Computed values

ZrTe2S [P2_1/m]
functional: LDA
volume: 24.6 Å³ per atom

FeInF6 [P-1]
functional: PBEsol
volume: 14.2 Å³ per atom

GaPSSe3 [P1], +1% biaxial strain in the (001) plane
functional: r2SCAN
volume: 26.1 Å³ per atom

Pd8TeS [P-4], -1.6% biaxial strain in the (001) plane
functional: CHGNet 0.3.0 (machine-learned potential)
volume: 16.3 Å³ per atom

Al4Cu2NiCoPt2 [Cm]
functional: r2SCAN
volume: 14.3 Å³ per atom

Al3ScInN5 [R3m], -1.2% uniaxial strain along [0001]
functional: r²SCAN+D3(BJ)+SOC
volume: 12.0 Å³ per atom

Bi2O2Te [I4/mmm]
functional: r2SCAN
volume: 20.4 Å³ per atom

Pt2SSeTe2 [Cm]
functional: r²SCAN+rVV10+SOC
volume: 21.9 Å³ per atom

Sn2CdZnLa3 [Imm2]
functional: MS0
volume: 29.2 Å³ per atom

IrKS2 [R3m], +3% uniaxial strain along [0001]
functional: PBEsol+SOC
volume: 20.1 Å³ per atom

CsRbBr2F2 [I4mm], at 3 GPa
functional: PBEsol
volume: 25.2 Å³ per atom

AlW [P4/mmm]
functional: AM05
volume: 15.2 Å³ per atom